Calculated properties

Crystal  Space group  System  Functional  Remark  Result
adsorbate-free Ta(110) surface  -  ordered monolayer of the thiol C18H38S (R-SH → RS* + ½ H2, R = octadecyl), Γ = 3.72 molecules nm⁻², 2/cell  optB88-vdW on rev-vdW-DF2 geometries  not checked against measurements  grafting energy per molecule from the vapour onto the ungrafted surface (favourable when negative) -4.80 eV
[WOCl(OH)3(H2O)]⁻ + e⁻ ⇌ [WCl(OH)5]²⁻ (aq)  -  -  ωB97M-V/SMD//B3LYP-D4 with 12 explicit outer waters  the method's mean absolute error on like measurements is 0.19 V  standard reduction potential E° versus the standard hydrogen electrode -1.37 V
the reaction cyclo[CCCH2CH2CCHCH2CH]* → cyclo[CCCH2CH2CCCH2CH]* + H* on Ir(100)  -  -  optB88-vdW//rev-vdW-DF2  the same calculation in rev-vdW-DF2 missed its lab check  forward activation barrier from the adsorbed reactant 0.26 eV
bare TiC(100)  -  etch step CF4(g) → CF3 (near the surface, with no covalent bond to it) + F (on 1 Ti) (CF4 breaking its C-F bond), 1.21 nm² cell  transition-state theory on RPBE//r2SCAN+rVV10  not checked against measurements  base-10 logarithm of the forward rate per unoccupied site in s⁻¹, from the gas at 1 Torr, 25 °C -28.6; base-10 logarithm of the forward rate per unoccupied site in s⁻¹, from the gas at 1 Torr, 250 °C -14.7; base-10 logarithm of the forward rate per unoccupied site in s⁻¹, from the gas at 1 Torr, 600 °C -7.0
amorphous In-Ga mixed oxide with a molar In-to-Ga ratio of 1:2  -  O atom (bonded to 1 In and 2 Ga; 3.35 Å from the defect) at an O vacancy (charge +2; the missing O was bonded to 3 Ga; nearest metals Ga at 2.0 Å, Ga at 2.1 Å, Ga at 2.2 Å, In at 3.2 Å and Ga at 3.7 Å)  HSE06 on r2SCAN geometries  such values missed their lab check; a learned potential made the glass; includes a lasting rearrangement of the glass  NQCC C_Q for ¹⁷O 4.77 MHz
TaN  P-6m2  dissolved Ir, rich limits set by the pure elements or spontaneous vacancies, ignoring other compounds  RPBE on r2SCAN geometries  the same calculation in r2SCAN missed its lab check; may not be converged with the cell's size; this route is in doubt  activation energy for Ta-vacancy-mediated diffusion at equilibrium under Ta-rich conditions, referenced to the most stable site 5.11 eV; equilibrium Ea for Ta-vacancy-assisted diffusion from the ground-state site, N-rich 3.22 eV
the aqueous cleavage of the Si-N bond of Si(NH2)3-NH2 (a cluster model of silicon nitride) by NH3  -  3 further explicit waters, etchant at 1 mol/L, associative path  LC-ωPBE-D3(BJ)/SMD//B3LYP-D4  this method missed its lab check  free energy of adduct intermediate IM3 with respect to the isolated reactants at 25 °C 55.9 kJ/mol; ΔGPC relative to isolated reactants (T = 25 °C) 3.0 kJ/mol
HBr on (2×2)-reconstructed GaAs(100) terminated in As–S bonded pairs  -  0.78 intact molecules per nm²  r2SCAN+rVV10  -  energy cost of deforming the surface to its adsorbed geometry 0.03 eV; E_def(adsorbate) 0.04 eV; adsorbate-surface interaction energy E_int at the adsorbed geometry -0.48 eV; Ec^nl contribution to E_ads -0.16 eV; ZPE change on adsorption 0.03 eV; highest harmonic wavenumber of the adsorbate 1959 cm^-1
1L TaOClBr (NbOI2 prototype) with alternating Cl and Br bridges and Cl-bridged metal dimers  -  optimized from a polar starting geometry  PBEsol  the same calculation in r2SCAN+rVV10 missed its lab check; it has no polar well  metal polar displacement along the M–O chain axis 0.000 Å
reaction cod* → cyclo[CH2CH2CHCHCH2CHCHCH]* + H* on Al/Cu-terminated η2-CuAl(001) (axes b < c < a)  -  cod: 1,5-cyclooctadiene  rev-vdW-DF2  this method missed its lab check  forward activation barrier from the adsorbed reactant 0.92 eV; transition-state energy relative to the gas-phase reactant -0.46 eV
thermal atomic layer deposition of rhodium from [Rh(acac)(cod)] and HCOOH on the Rh(100) surface  -  doses: 10 Pa for 2 s then 100 Pa for 10 s, with 5 s purges, acac: acetylacetonate, cod: 1,5-cyclooctadiene  a mean-field microkinetic model on rev-vdW-DF2 (worse than guessing on published processes)  this model missed its lab check; the model has no sink for the precursor's carbon, so any that stays limits growth; no growth of Rh, with solid C favoured; that may be false, as this functional puts deposition too far uphill  net Rh GPC at 100 °C 0.00 atoms/nm²; net Rh GPC at 200 °C 0.00 atoms/nm²; net Rh GPC at 300 °C 0.016 atoms/nm²
Ge  -  complex of a substitutional Si atom and H in an interstitial position (Si_{Ge}–H_{i}), at the measured lattice, charge 0, spin 1/2, about C3v symmetry, nucleus: Ge with 1 H at 1.74 Å and 3 Ge at 2.41 to 2.42 Å, with the most spin  DD-PBE0 on HSE06 geometries  this charge is never the stable one; probably depends on the cell's size; the isotropic part lacks core polarization  isotropic ⁷³Ge hyperfine constant -41.8 MHz; ⁷³Ge axial hyperfine parameter b (defined by A∥ = a + 2b) -6.54 MHz
zinc-blende ZnS  -  P in an interstitial position (P_{i})  DD-RSH-CAM  a lower state may be missing; this method missed its lab check  transition level (3+/+) above Ev 0.97 eV; transition level (3+/+) below Ec 3.12 eV; donor level (+/0) above Ev 2.06 eV; donor level (+/0) below Ec 2.04 eV; acceptor level (0/-) above Ev 2.52 eV; acceptor level (0/-) below Ec 1.58 eV
reaction Mo((CH3)3CN)2Cl2* → Mo(CH3C(CH2)(CH3)N)((CH3)3CN)Cl2* + H* on Mo(110) precovered with 3.4 C2H5 per nm²  -  supercell area of 1.75 nm²  optB88-vdW//rev-vdW-DF2  the same calculation in rev-vdW-DF2 missed its lab check on clean surfaces' barriers; it may split as it lands  forward activation barrier from the adsorbed reactant 0.90 eV
vapor-phase conversion of Al(CH3)2Cl and SiH(CH3)3 into AlH(CH3)Cl and Si(CH3)4 by exchange of ligands  -  -  r2SCAN-D4//ωB97X-D3(BJ)  not checked against measurements  enthalpy change of the reaction at 298 K 3.6 kJ/mol
rearranged model of OH-containing a-Ta2O5 with HCl adsorbed at an areal density of 6.3 nm⁻²  -  1.27 nm² supercell  r2SCAN+rVV10  a rebuilt layer, which a real surface needn't reach; from a provisional projection; one patch of a glass that a learned potential made; the starting surface has a lower form  ⟨ICOHP⟩ of intact Ta–O back bonds, before modification, surface Ta sites taking up 1 added Cl -6.74 eV; avg. ICOHP (Ta–O back bonds, intact), after modification, surface Ta bound to 1 added Cl -6.33 eV
step in which adsorbed CHCHCCHCH2CHC and adsorbed O react to give adsorbed CCHCH2CHCCHC and adsorbed OH on Pt(111)  -  -  non-spin-polarized r2SCAN+rVV10//rev-vdW-DF2 in VASP  the same calculation in rev-vdW-DF2 missed its lab check; these minima needn't be the lowest  Ea (forward, from the last local minimum before the TS) 1.442 eV; reverse Ea from the product-side minimum next to the TS 1.277 eV
the aqueous cleavage of the Si-Si bond of SiH2(NH2)-SiH3 (a cluster model of silicon-rich nitride) by HF2⁻  -  3 further explicit waters, etchant at 1 mol/L, associative path  DLPNO-CCSD(T)/CBS//B3LYP-D4 plus ωB97M-V/SMD solvation  this method missed its lab check  ΔG(isolated reactants → IM3) at 25 °C (bond broken and new group on the center in IM3) -2.5 kJ/mol; fourth transition-state free energy with respect to infinitely separated reactants (hydrogen transfer, 25 °C) 17.8 kJ/mol; ΔGPC relative to isolated reactants (T = 25 °C) -123.6 kJ/mol
Ruddlesden-Popper Sr5Ti4O13 with 2 Pb for Sr in 2 formula units  -  lowest arrangement found, stress-free, space group P-1  r2SCAN+rVV10  not checked against measurements  calculated energy band gap 1.9 eV
short-circuited Ir(111)/Hf0.5Zr0.5O2(111)/Ir(111) capacitor with the film in the ferroelectric Pca2_1 phase  -  6 cation planes thick, ordered alloy, fcc Ir strained to fit the film, abrupt single-domain model, polarization counted from cubic fluorite, polarized from bottom to top, with one O vacancy just above cation plane 4 from the bottom (by its place in the cubic fluorite), on a site that is fourfold in the bulk, one per 45 Å², neutral cell  spin-polarized r2SCAN+rVV10 on geometries relaxed without spin  not checked against measurements  defect formation energy of the vacancy (chemical potential from O2 at 0 K, no correction applied) 6.24 eV
CH3CH2O adsorbed on Ru(0001) precovered with p-cymene at 0.6 molecules per nm²  -  1.59 nm² cell, cymene: p-cymene  optB88-vdW//rev-vdW-DF2  the same calculation in rev-vdW-DF2 missed its lab check on clean surfaces  formation energy referenced to gas-phase CH4, H2O and H2 0.69 eV
InSb (F-43m) with C on 6.25% of the Sb sites (9.0×10²⁰ cm⁻³)  -  periodic array of neutral dopants, at the undoped r2SCAN+rVV10 lattice, no spin-orbit coupling  TASK on r2SCAN geometries  not checked against measurements  Fermi level position below the valence band maximum 0.281 eV; EC − EF 0.326 eV
formation of solid TiSi2 from gaseous Ti(N(CH3)2)4 and 6 SiH2Cl2 with 4 SiHCl3, 4 CH3NCH2 and 6 H2 as gaseous by-products  -  -  ωB97M-V with measured sublimation enthalpies and rev-vdW-DF2's formation energy of the solid  this method missed its lab check  enthalpy of reaction at 298 K 3.18 eV
NbN  P-6m2  In diffusion via vacancies, substituting for N, as a complex with a vacant N site  PBEsol on r2SCAN geometries  not checked against measurements  vacancy–solute binding energy, positive for attraction 0.67 eV